Q: What does HSE06 (partly with r²SCAN force constants) + T-matrix and Boltzmann transport give for Zr on Si's site in diamond cubic Si in Fd-3m (neutral, Zr relaxed off the site, 1e20 defects/cm³) (remark: the same calculation in r2SCAN missed its lab check; from a small supercell, whose images affect the defect strongly)?
A: The mean rate of pure mass-difference scattering of phonons by defects at 1 THz is 0.15 ns⁻¹, the mean rate of pure mass-difference scattering of phonons by defects at 1.5 THz is 0.93 ns⁻¹, the mean rate of pure mass-difference scattering of phonons by defects at 2 THz is 4.3 ns⁻¹, the mean rate of pure mass-difference scattering of phonons by defects at 3 THz is 120 ns⁻¹, the mean rate of pure mass-difference scattering of phonons by defects at 4 THz is 93 ns⁻¹ and the mean rate of pure mass-difference scattering of phonons by defects at 6 THz is 50 ns⁻¹.

Q: What does PBE0-D3(BJ) give for gaseous As(OEt)3?
A: The shortest center-to-ligand As-O distance is 1.757 Å, the longest As–O distance from central atom to ligand is 1.790 Å, the IAO partial charge of the central As atom is 1.24 e and the Bader partial charge on the As centre is 1.80 e.

Q: What does LAK on r²SCAN geometries give for an O atom (bonded to 1 In, 1 Ga and 1 Zn at 1.80 to 2.12 Å) in non-crystalline In–Ga–Zn oxide with [In]:[Ga]:[Zn] = 1:4:1 (undefected host, quenched structure no. 1) (remark: such values missed their lab check; a learned potential made the glass)?
A: The ¹⁷O quadrupolar coupling constant C_Q is 3.77 MHz.

Q: What does DD-RSH-CAM give for Ba-site Ru in tetragonal perovskite BaO3Ti (remark: the perfect host is probably unstable at 0 K; less sure for a partly filled d or f shell; a charge may not be stable)?
A: The charge-state transition level (+/2+) referenced to the VBM is 2.58 eV, the charge-state transition level (+/2+) under the CBM is 1.77 eV, the charge-state transition level (0/+) referenced to the VBM is 2.80 eV, the charge-state transition level (0/+) under the CBM is 1.55 eV, the charge-state transition level (2−/−) referenced to the VBM is 4.17 eV and the charge-state transition level (2−/−) under the CBM is 0.19 eV.

Task: estimate the ωB97M-V//ωB97X-D3(BJ) result for the gas-phase reaction Si(OSiH3)⁻ → Si + SiH3O⁻ (remark: not checked against measurements).
Answer: energy of dissociation at 0 K 2.72 eV

Q: What does B2GP-PLYP-D3(BJ)//ωB97X-D3(BJ) give for the gas-phase dissociative ionization e⁻ + HfOCl → HfCl + O⁺ + 2 e⁻ (remark: not checked against measurements; spin-contaminated)?
A: The Eth (thermochemical, 0 K) is 21.31 eV.

Task: estimate the PBE0-D3(BJ)//ωB97X-D3(BJ) result for the splitting of a free HfCl2I molecule into neutral HfCl2 and I fragments (remark: not checked against measurements; includes a large, rough spin-orbit shift).
Answer: BDE at 0 K 3.76 eV

Task: estimate the RPBE on r²SCAN geometries result for interstitial Si in amorphous MoN (initially placed in the largest voids and relaxed, averaged over sites) (remark: the same calculation in r2SCAN missed its lab check; a learned potential made the glass; some hops end in hardly any well; single hops understate the barrier to diffusion).
Answer: lowest single-hop migration barrier 1.54 eV and E_sol at the TS of the minimum-barrier hop (vs. bulk Si) 1.52 eV